| Compound | Case | Functional | Remark | Phonon frequency (below which 50% of the heat is carried) [THz] | Phonon mean free path (below which 50% of the heat is carried) [nm] |
|---|---|---|---|---|---|
| 4H-silicon carbide | Fe_{Si}, 4H polytype, hexagonal (h) Si site, charge -1, 5 unpaired electrons, no free-carrier scattering, 1e20 defects/cm³, 300 K, relaxation-time approximation | HSE06 (partly with r2SCAN force constants) + T-matrix and Boltzmann transport | the same calculation in r2SCAN missed its lab check on dopants that give free carriers; the defect's scattering is probably a little low; leaves out scattering by the defect's spin or reorientation | 3.0 | 1400 |